PoGa₂Se₄ (space group I4/m)
functional: HSE06 hybrid DFT
remark: doubtful: it includes the strain energy of another functional's geometry
enthalpy of formation: -0.55 eV/atom

Sc₂CuGa₂ (space group P4/mbm), neutral V_Ga, 30-atom cell
functional: r2SCAN+rVV10
density of states N(E) averaged over approximately EF ± 0.4 eV: 0.595 states/eV per atom

ordered Mo₀.₅W₀.₅Ni₂Si₃ (space group Pm)
functional: HSE06 hybrid DFT
computed energy band gap: 0.00 eV

(110)-oriented ordered SrMg₀.₅Zn₀.₅ surface (space group P4/mmm), 13.7 Å film
functional: rMS-RPBEl
density of states N(E) averaged over approximately EF ± 0.2 eV: 0.851 states/eV per atom

Ba₂ZnO₃ (space group C2/c), Fe_Zn, 1 in 4
functional: DFT (PBEsol)
remark: doubtful
computed largest spacing between adjacent energy levels near the Fermi level: 0.910 eV

Sc3Co2Pd (space group P4/mmm), neutral Sc-on-Co antisite, 24-atom cell
functional: HSE06 hybrid DFT
density of states N(E) averaged over approximately EF ± 0.4 eV: 0.350 states/eV per atom
spin polarization near EF: 34.58 %
net spin magnetization integrated over the cell: 3.364 μ_B
maximum local spin moment: 1.570 μ_B

BaRhPt₂Ga₄ (space group R-3m)
functional: MACE-MPA-0 (machine-learned potential)
elastic modulus C44: 39.46 GPa
Poisson's ratio (Voigt–Reuss–Hill average): 0.314
vL (polycrystal): 3.609 km s⁻¹
transverse acoustic velocity vT in polycrystalline form: 1.879 km s⁻¹
Debye temperature from elastic constants: 231.5 K

Y₁₀Ga₃As₃ (space group P-62m), neutral V_Y (3-fold site), 32-atom cell
functional: HSE06 hybrid DFT
density of states N(E) averaged over approximately EF ± 0.4 eV: 0.507 states/eV per atom

Ti2Os3RuSi2 (space group Pn-3m)
functional: r2SCAN meta-GGA
enthalpy of mixing ΔH_mix from the Fm-3m end members TiRu₂Si and TiOs₂Si: 0.187 meV per atom

Ag₂In₃ (space group P4/mbm)
functional: PET-OMat-S (machine-learned potential)
elastic modulus C11: 52.67 GPa
elastic modulus C12: 53.28 GPa
elastic modulus C13: 42.63 GPa
elastic modulus C33: 63.36 GPa
elastic modulus C44: -1.07 GPa

Ba3Ga2Si4 (space group C2/m)
functional: r2SCAN+rVV10
density of states N(E) averaged over approximately EF ± 0.4 eV: 0.398 states/eV per atom

Sc4ZrCu (space group P4/mmm), neutral Sc vacancy (12-fold site), 24-atom cell
functional: DFT (PBEsol)
density of states N(E) averaged over approximately EF ± 0.4 eV: 1.369 states/eV per atom

GeSi₈C (space group R3m), Ga_Si (site 1 of 8), 1 in 32
functional: r2SCAN meta-GGA
lattice parameter along the a axis: 3.722 Å
length of lattice vector c: 46.17 Å
average bond length at the dopant site (4 nearest neighbors): 2.356 Å
per-atom volume change ΔV/V0: 0.191 %

Sr₃HfGe₂O₉ (space group P-3m1), Si_Ge, 1 in 6
functional: r2SCAN meta-GGA
lattice parameter along the a axis: 5.489 Å
length of lattice vector c: 6.753 Å
average bond length at the dopant site (6 nearest neighbors): 1.831 Å
per-atom volume change ΔV/V0: -1.270 %

Zr₂TiZn₃ (space group P4/mmm)
functional: DFT (PBEsol)
incompressibility: 121 GPa

wurtz-stannite Cu₂CdSiS₄, Te_Si, 1 in 4
functional: r2SCAN meta-GGA
computed largest spacing between adjacent energy levels near the Fermi level: 0.888 eV
computed HOMO-LUMO gap: 0.888 eV
experimental value: undoped Cu2CdSiS4 (orthorhombic, Pmn21): band gap = 2.45 eV